Calculations on TaPtSi (Pnma) (+0.75% biaxial strain in the (001) plane) with HSE12 yield a calculated band gap of 0.00 eV. With r2SCAN, we obtain for Mn4CuPdNi2 (Cmmm) (at 10 GPa) a calculated band gap of 0.00 eV.